Simulation summary

HSE06 run on rutile SnO2, complex of an Al-for-Sn substitution and a Zn-for-Sn substitution (AlSn–ZnSn), charge -2, spin 1/2, about Cs symmetry, nucleus: Sn with 6 O at 1.99 to 2.15 Å, 2.15 Å from the atom with the most spin (remark: the isotropic part lacks core polarization) finished: smallest-magnitude ¹¹⁹Sn A-tensor principal component = 150 MHz, principal ¹¹⁹Sn hyperfine coupling constant of intermediate magnitude = 154 MHz, A(¹¹⁹Sn) principal value (largest in magnitude) = 176 MHz